Computed values

orthorhombic CoSb2, r2SCAN cell and atomic positions, with b > a > c by r²SCAN → Sharvin conductance per unit area through the (001) plane 0.442 ×10¹⁵ S/m², Sharvin conductance per unit area through the (100) plane 0.190 ×10¹⁵ S/m², Sharvin conductance per unit area through the (010) plane 0.194 ×10¹⁵ S/m², Sharvin conductance per unit area through the (110) plane 0.194 ×10¹⁵ S/m², Sharvin conductance per unit area through the (101) plane 0.393 ×10¹⁵ S/m², Sharvin conductance per unit area through the (011) plane 0.396 ×10¹⁵ S/m²